Calculated properties

[PBEsol on HSE06 geometries] A-type La2O3, O monovacancy complexed with Zr substituting for La, charge 0, spin 1/2, on the O site with 4 La at a mean 2.39 Å, about Cs symmetry, nucleus: La with 6 O at 2.37 to 2.78 Å, 3.51 Å from the atom with the most spin, mean of 2 alike (remark: this charge is never the stable one): net spin on the atom (in its Voronoi cell) = 0.100 electrons
[DD-PBE0 on HSE06 geometries] diamond-cubic Ge, Co in an interstitial position, at the measured lattice, charge +1, spin 1, about Td symmetry, nucleus: Ge with 4 Ge at 2.45 to 2.49 Å and 1 Co at 2.53 Å, 2.53 Å from the atom with the most spin, mean of 4 alike: net spin on the atom (in its Voronoi cell) = 0.026 electrons